{"compound": "tetragonal RaAu₂Si₂", "space_group": "I4/mmm", "method": "r²SCAN", "theoretical density [g/cm^3]": 10.07, "E_coh per atom [eV/atom]": 3.87, "total DOS at the Fermi energy [per eV per atom]": 0.397}
{"compound": "orthorhombic Mn₄FeCoGe₄", "space_group": "Pmm2", "method": "r²SCAN", "theoretical density [g/cm^3]": 7.23, "E_coh per atom [eV/atom]": 3.92, "total DOS at the Fermi energy [per eV per atom]": 0.448}
{"compound": "tetragonal W₃MoAl₄", "space_group": "P4mm", "method": "PBE", "theoretical density [g/cm^3]": 10.08, "E_hull (compound itself excluded from the hull) [meV atom⁻¹]": 65, "E_coh per atom [eV/atom]": 5.78, "total DOS at the Fermi energy [per eV per atom]": 0.45}
{"compound": "cubic Ir₂NbAl", "space_group": "Fm3̄m", "method": "PBE", "theoretical density [g/cm^3]": 13.52, "E_coh per atom [eV/atom]": 6.78, "total DOS at the Fermi energy [per eV per atom]": 1.59}
{"compound": "orthorhombic KTlTe₂", "space_group": "I222", "method": "r2SCAN+rVV10", "theoretical density [g/cm^3]": 6.09, "E_hull (compound itself excluded from the hull) [meV atom⁻¹]": 24, "E_coh per atom [eV/atom]": 2.71, "total DOS at the Fermi energy [per eV per atom]": 0.20}
{"compound": "CoO(OH)", "space_group": "Pmn21", "system": "no spin", "method": "r2SCAN+rVV10", "theoretical density [g/cm^3]": 5.64, "E_coh per atom [eV/atom]": 4.55, "measured": "CoO(OH) (R-3m): density 4.72 g/cm³"}
{"compound": "CaSm2BeO5", "space_group": "Pmc21", "method": "HSE06", "theoretical density [g/cm^3]": 6.73, "E_hull (compound itself excluded from the hull) [meV atom⁻¹]": 10}
{"compound": "B2 NiBe", "method": "r²SCAN", "theoretical density [g/cm^3]": 6.48, "E_hull (compound itself excluded from the hull) [meV atom⁻¹]": -81, "E_coh per atom [eV/atom]": 4.69, "total DOS at the Fermi energy [per eV per atom]": 0.53, "measured": "density 6.25 g/cm³ (B2)"}
{"compound": "Th5Si2C", "space_group": "C2/c", "method": "r²SCAN", "theoretical density [g/cm^3]": 10.02, "E_coh per atom [eV/atom]": 6.28, "total DOS at the Fermi energy [per eV per atom]": 0.857}
{"compound": "tetragonal Ta₂VB₂", "space_group": "P4/mbm", "method": "PBE", "theoretical density [g/cm^3]": 12.27, "E_hull (compound itself excluded from the hull) [meV atom⁻¹]": -57, "E_coh per atom [eV/atom]": 7.58, "total DOS at the Fermi energy [per eV per atom]": 0.31}
{"compound": "hexagonal HfBr₃", "space_group": "P6₃/mcm", "method": "rVV10", "theoretical density [g/cm^3]": 5.71, "total DOS at the Fermi energy [per eV per atom]": 0.48}
{"compound": "Mg5Tl", "space_group": "R3", "method": "r²SCAN", "theoretical density [g/cm^3]": 3.84, "E_hull (compound itself excluded from the hull) [meV atom⁻¹]": 50, "E_coh per atom [eV/atom]": 1.76, "total DOS at the Fermi energy [per eV per atom]": 0.40}
{"compound": "monoclinic HgB₂O₃F₂", "space_group": "C2", "method": "r2SCAN+rVV10", "theoretical density [g/cm^3]": 6.03, "E_hull (compound itself excluded from the hull) [meV atom⁻¹]": -37, "E_coh per atom [eV/atom]": 5.24}
{"compound": "NiAs-type TiAs", "space_group": "P6₃/mmc", "method": "PBE", "theoretical density [g/cm^3]": 5.74, "E_hull (compound itself excluded from the hull) [meV atom⁻¹]": 14, "E_coh per atom [eV/atom]": 5.04, "total DOS at the Fermi energy [per eV per atom]": 0.88}
{"compound": "SrZnCl4", "space_group": "I41/a", "method": "r²SCAN", "theoretical density [g/cm^3]": 3.21, "E_hull (compound itself excluded from the hull) [meV atom⁻¹]": -7, "E_coh per atom [eV/atom]": 3.53}
{"compound": "SrPdH3", "space_group": "Pm-3m", "method": "PBE", "theoretical density [g/cm^3]": 5.75, "E_hull (compound itself excluded from the hull) [meV atom⁻¹]": -112, "E_coh per atom [eV/atom]": 2.94, "total DOS at the Fermi energy [per eV per atom]": 0.14}